Simulation summary

Compound; Symmetry; Case; Theory; Remark; Result
hafnon (hafnium orthosilicate); -; fluorine-yttrium pair (F_O–Y_Hf), charge 0, Cs symmetry, local vibrational mode: the only one, mainly a stretch of Si-F, in a phonon gap; r2SCAN; -; "kinetic energy distribution (KED) fraction for the F atom in the defect 0.59; fractional contribution to the mode kinetic energy from a Si neighbour 1.65 Å away from the F of the defect 0.34; tilt of the defect F atom's oscillation direction away from the c-axis 61 °"
wurtzite gallium(III) nitride; -; nitrogen-nitrogen pair (N_i–N_i), charge 0, C1 symmetry, local vibrational mode: the 3rd highest of 7 found about its light atoms; r2SCAN; -; "modal KE fraction (N neighbor, 1.36 Å from defect N) 0.40; fraction of the mode's kinetic energy on one of the two N atoms of the defect 0.38; fractional contribution to the mode's kinetic energy from the defect's other nitrogen atom 0.20; tilt of the oscillation direction away from the c-axis for one of the two N atoms of the defect complex 86 °"
4H-carborundum; -; magnesium-phosphorus pair (Mg_Si–P_C), 4H polytype, charge +1, nearly C3v symmetry, local vibrational mode: the 3rd highest of 3, mostly of atoms other than the defect's Mg, 2-fold degenerate, in a phonon gap; r2SCAN; the ground state's spin is unsure; "fractional contribution to the mode kinetic energy from a C neighbour 2.08 Å away from the Mg of the defect 0.27; fractional contribution to the mode kinetic energy from a C neighbour 2.04 Å away from the Mg of the defect 0.22; fractional contribution to the mode kinetic energy from a C neighbour 2.10 Å away from the Mg of the defect 0.09; fractional contribution to the mode kinetic energy from a C neighbour 2.48 Å away from the Mg of the defect 0.09; kinetic energy distribution (KED) fraction for the Mg atom in the defect 0.08; fraction of the mode's kinetic energy on a nearby Si atom (larger contribution of 2 such atoms) 0.04"
2H-WSe2; P63/mmc; P on Se's site next to Re on W's site, 2H polytype, at the measured lattice, charge 0, Cs symmetry, local vibrational mode: the highest of 3; r2SCAN; -; "kinetic energy distribution (KED) fraction for the P atom in the defect 0.88; squared amplitude of the normalised mass-weighted eigenvector on a W atom 2.43 Å from the defect P, larger of 2 such values 0.04; squared amplitude of the normalised mass-weighted eigenvector on a W atom 2.43 Å from the defect P, smaller of 2 such values 0.04; fractional contribution to the mode kinetic energy from a Re neighbour 2.42 Å away from the P of the defect 0.02; tilt of the defect P atom's oscillation direction away from the c-axis 5 °"
A-lanthanum(III) oxide; -; silicon-oxygen pair (Si_La–O_i), charge -1, at a 4-fold site of O, C1 but nearly Cs symmetry, local vibrational mode: the 2nd highest of 5; r2SCAN; the structure may be metastable in r2SCAN; "kinetic energy distribution (KED) fraction for the Si atom in the defect 0.45; fraction of the mode's kinetic energy on an O atom 1.67 Å from the defect's Si (larger fraction of 2 such atoms) 0.32; proportion of the vibrational mode's kinetic energy carried by an O neighbour 1.67 Å away from the Si of the defect (lesser share of 2 such neighbours) 0.20; tilt of the defect Si atom's oscillation direction away from the c-axis 88 °"
bixbyite indium sesquioxide; Ia-3; lithium dopant on an indium site, charge 0, C2 symmetry, local vibrational mode: the 3rd highest of 3, in a phonon gap; r2SCAN; may lie within the host's longitudinal optical band; "mode kinetic energy fraction on O at 2.11 Å from the defect's Li 0.25; mode kinetic energy fraction on O at 2.12 Å from the defect's Li 0.25; kinetic energy distribution (KED) fraction for the O atom in the defect 0.07; modal KE fraction (O neighbor, 1.51 Å from defect O) 0.06; kinetic energy distribution (KED) fraction for the Li atom in the defect 0.05"
zinc-blende InP; F-43m; P on In's site, charge 0, C3v symmetry, local vibrational mode: the 3rd highest of 6, mostly of atoms other than the defect's P, in a phonon gap; r2SCAN; -; "highest proportion of the mode's vibrational kinetic energy localised on any one of the 3 P neighbours 2.26 Å from the P of the defect 0.43; fraction of the mode's kinetic energy on one P atom 2.26 Å from the defect P (2nd largest among 3 such atoms) 0.23; mode kinetic energy fraction on the 3rd largest contributor of the 3 P neighbours 2.26 Å from the defect's P 0.21"
diamond-cubic Ge; Fd-3m; S on Ge's site next to interstitial O, at the measured lattice, charge +1, Cs symmetry, local vibrational mode: the highest of 3, an asymmetric Ge-O-Ge stretch; r2SCAN; the cell may be too small; "kinetic energy distribution (KED) fraction for the O atom in the defect 0.91; fractional contribution to the mode kinetic energy from a Ge neighbour 1.76 Å away from the O of the defect 0.06; fractional contribution to the mode kinetic energy from a Ge neighbour 1.80 Å away from the O of the defect 0.03; angular deviation from ⟨111⟩ of the motion of the oxygen atom in the defect 4 °"
cubic scandium(III) oxide; Ia-3; nitrogen-vacancy pair (N_O–V_Sc), charge 0, C1 symmetry, local vibrational mode: the only one, mainly a stretch of O-N; r2SCAN; -; "kinetic energy distribution (KED) fraction for the N atom in the defect 0.55; mode kinetic energy fraction on O at 1.26 Å from the defect's N 0.45; angular deviation from ⟨110⟩ of the motion of the nitrogen atom in the defect 5 °"
HfO2; Pca21; Ti on Hf's site next to interstitial H, charge +2, C1 symmetry, local vibrational mode: the 3rd highest of 3, a bend or wag of H across its bond to O; r2SCAN; may lie within the host's longitudinal optical band; "kinetic energy distribution (KED) fraction for the H atom in the defect 0.75; mode kinetic energy fraction on O at 0.97 Å from the defect's H 0.04; fractional contribution to the mode kinetic energy from a Ti neighbour 2.33 Å away from the H of the defect 0.02"
cubic yttrium(III) oxide; Ia-3; fluorine-silicon pair (F_O–Si_Y), charge +2, C1 symmetry, local vibrational mode: the highest of 4, mainly a stretch of O-Si; r2SCAN; -; "mode kinetic energy fraction on O at 1.68 Å from the defect's Si 0.46; kinetic energy distribution (KED) fraction for the Si atom in the defect 0.42; mode kinetic energy fraction on O at 1.69 Å from the defect's Si 0.06; angular deviation from ⟨110⟩ of the motion of the silicon atom in the defect 15 °"
3C-gallium(III) phosphide; -; vacancy-hydrogen pair (V_P–H_i), charge +2, C3v symmetry, local vibrational mode: the highest of 2, mainly a stretch of Ga-H; r2SCAN; -; "kinetic energy distribution (KED) fraction for the H atom in the defect 0.99; angular deviation from ⟨111⟩ of the motion of the hydrogen atom in the defect 0 °"
ZB gallium(III) arsenide; -; nitrogen-vacancy pair (N_As–V_As), charge +3, Cs symmetry, local vibrational mode: the 3rd highest of 3; r2SCAN; -; "kinetic energy distribution (KED) fraction for the N atom in the defect 0.94; angular deviation from ⟨111⟩ of the motion of the nitrogen atom in the defect 0 °"
CuAu-I ordered InGaAs2; P-4m2; C on As's site next to interstitial H, In and Ga in alternate (001) planes (the real alloy is mostly random), charge 0, Cs symmetry, local vibrational mode: the 3rd highest of 6, a bend or wag of H across its bond to C; r2SCAN; the structure may be metastable in r2SCAN; "kinetic energy distribution (KED) fraction for the H atom in the defect 0.83; kinetic energy distribution (KED) fraction for the C atom in the defect 0.17; tilt of the defect H atom's oscillation direction away from the c-axis 90 °"
alpha-quartz germanium oxide; P3121; fluorine-silicon pair (F_O–Si_Ge), charge +1, C1 symmetry, local vibrational mode: the 8th highest of 9, in a phonon gap; r2SCAN; -; "fractional contribution to the mode's kinetic energy from the largest contributor of 3 oxygen atoms 1.62 Å from the defect's silicon 0.29; proportion of the vibrational mode's kinetic energy carried by an O neighbour 1.62 Å away from the Si of the defect (2nd greatest share of 3 such neighbours) 0.23; proportion of the vibrational mode's kinetic energy carried by an O neighbour 1.62 Å away from the Si of the defect (3rd greatest share of 3 such neighbours) 0.13; kinetic energy distribution (KED) fraction for the Si atom in the defect 0.13; kinetic energy distribution (KED) fraction for the F atom in the defect 0.04; fraction of the mode's kinetic energy on a nearby Ge atom (larger contribution of 2 such atoms) 0.04"
MgO (magnesia); Fm-3m; boron-scandium pair (B_Mg–Sc_Mg), charge 0, C1 symmetry, local vibrational mode: the highest of 2; r2SCAN; -; "kinetic energy distribution (KED) fraction for the B atom in the defect 0.61; mode kinetic energy fraction on O at 1.47 Å from the defect's B 0.27; mode kinetic energy fraction on O at 1.50 Å from the defect's B 0.06; angular deviation from ⟨110⟩ of the motion of the boron atom in the defect 18 °"
wurtzite aluminium nitride; -; boron-zirconium pair (B_Al–Zr_Al), charge -1, Cs symmetry, local vibrational mode: the 2nd highest of 2; r2SCAN; may lie within the host's longitudinal optical band; "kinetic energy distribution (KED) fraction for the B atom in the defect 0.53; fraction of the mode's kinetic energy on an N atom 1.54 Å from the defect's B (larger fraction of 2 such atoms) 0.12; proportion of the vibrational mode's kinetic energy carried by an N neighbour 1.54 Å away from the B of the defect (lesser share of 2 such neighbours) 0.10; mode kinetic energy fraction on N at 1.44 Å from the defect's B 0.03; tilt of the defect B atom's oscillation direction away from the c-axis 90 °"